First-principles data

trigonal In$_4$S$_2$SeTe [P3m1], ordering with P3m1 symmetry, 0% of pairs unlike by PBE+D3(BJ) -> energy relative to the P3m1 order with 12% unlike pairs -0.848 meV/atom